First-principles data

compound & case & functional & remark & distance from 5-fold coordinated tin to the nearest tellurium atom [Å] & longest Sn–Te bond length (5-fold coordinated Sn) [Å] \\
\hline
ML SnTe (structure type: SnS) & +2% equibiaxial strain, relaxation seeded with a polar structure & r2SCAN+rVV10 & not checked against measurements & 2.89 & 3.52 \\